Calculated properties

tetragonal LaRh2InSb(100) slab (I4mm), 4.4 Å film by DFT-PBEsol → E_surf 1.0 J/m²
alpha-CaH2(100) slab, 14.8 Å film by DFT-PBE → E_surf 0.5 J/m²
rhombohedral Ba2N(10-11) slab (R-3m), 10.1 Å film by AM05 → E_surf 0.4 J/m²
NaHfGa8 (C2/m), (010) surface, 9.0 Å film by DFT-PBE (remark: doubtful: it includes the strain energy of another functional's geometry) → E_surf 0.5 J/m²
Rh2Cu3Al5 (Cm), (010) surface, 8.2 Å film by DFT-r2SCAN (remark: doubtful: it includes the strain energy of another functional's geometry) → E_surf 1.7 J/m²
BN (F-43m), (110) surface, 5.1 Å film by DFT-PBEsol (remark: doubtful: it includes the strain energy of another functional's geometry) → E_surf 3.0 J/m²
tetragonal LaAgOS(100) slab (P4/nmm), 8.2 Å film by MACE-MPA-0 (machine-learned potential) → E_surf 0.8 J/m²
SrAgAs (P63/mmc), (11-20) surface, 4.4 Å film by PET-OMat-S+D3(BJ) (machine-learned potential) → E_surf 1.0 J/m²
rhombohedral ZrNbC2(11-20) slab (R-3m), 4.9 Å film by PET-MAD-S 1.6 (machine-learned potential) → E_surf 3.5 J/m²
orthorhombic IrPtGeSi(100) slab (Pmn21), 5.4 Å film by DFT-PBEsol → E_surf 1.9 J/m²
tetragonal Co2ZrSi2(100) slab (I4/mmm), 7.4 Å film by SevenNet-0 (machine-learned potential) → E_surf 2.1 J/m²
rhombohedral CoNiSi4(11-20) slab (R-3m), 5.7 Å film by SevenNet-0 (machine-learned potential) → E_surf 1.0 J/m²